Relaxed structures from a DFT study of the aqueous cleavage of the Si-N bond of Si(NHSiH3)(OSiH3)(OH)-NHSiH3 (a cluster model of silicon oxynitride) by HF with H3O⁺; 3 further explicit waters, its parts already together

They can include metastable forms and fragments. Learned potentials proposed many of the starting structures.

The reactants' complex (1 F, 22 H, 2 N, 6 O and 4 Si atoms, charge +1, singlet), relaxed in B3LYP-D4 in a continuum of water:
35
pbc="F F F"
O -1.23 -0.557 -0.952
Si -0.058 -0.867 0.119
N 0.079 0.173 1.439
Si 0.07 -0.218 3.136
O -0.147 -2.372 0.661
Si -0.361 -4.009 0.611
N 1.521 -0.734 -0.8
Si 3.065 -0.92 0.182
F 0.164 2.974 0.445
O -1.926 2.919 -0.646
O -3.317 0.882 0.397
O 1.512 1.928 -1.657
O -0.944 1.417 -2.698
H -1.141 0.138 -1.667
H -1.117 1.331 -3.648
H -1.216 -0.829 3.556
H 1.156 -1.174 3.465
H 0.277 1.049 3.874
H -1.68 -4.309 0.01
H 0.72 -4.61 -0.203
H -0.3 -4.511 2.001
H 1.562 0.229 -1.235
H 3.264 0.373 0.856
H 2.835 -2.028 1.125
H 4.124 -1.223 -0.798
H -4.22 0.784 0.057
H -2.509 2.241 -0.197
H 0.107 1.177 1.22
H -1.702 2.501 -1.514
H 1.525 -1.388 -1.597
H -2.786 0.21 -0.078
H 1.179 2.429 -0.877
H 2.317 2.376 -1.956
H 0.009 1.653 -2.593
H -0.831 2.964 -0.04

An intermediate (1 F, 22 H, 2 N, 6 O and 4 Si atoms, charge +1, singlet), relaxed in B3LYP-D4 in a continuum of water:
35
pbc="F F F"
O 1.424 -0.345 1.504
Si 0.589 -0.093 0.022
N -0.266 1.537 0.688
Si 0.347 2.2 2.259
O 1.855 0.787 -0.695
Si 2.16 1.583 -2.09
N 1.241 -1.787 -0.709
Si 0.388 -2.524 -2.127
F -0.415 0.051 -1.362
O -0.123 -1.744 3.216
O -2.888 1.199 -1.771
O -0.793 -1.069 0.756
O -3.262 -0.557 0.278
H 2.364 -0.123 1.464
H -3.689 -0.153 1.049
H -0.056 1.285 3.339
H -0.329 3.508 2.427
H 1.802 2.399 2.151
H 3.495 2.219 -1.976
H 1.145 2.643 -2.332
H 2.167 0.66 -3.254
H 2.233 -1.652 -0.939
H 1.001 -3.856 -2.331
H 0.629 -1.666 -3.299
H -1.039 -2.665 -1.79
H -2.899 2.14 -1.538
H 0.102 -2.682 3.315
H -1.281 1.389 0.762
H 0.696 -1.31 2.884
H 1.255 -2.463 0.066
H -1.944 0.948 -1.762
H -1.777 -0.866 0.561
H -0.689 -1.396 1.698
H -3.262 0.142 -0.425
H -0.179 2.26 -0.038
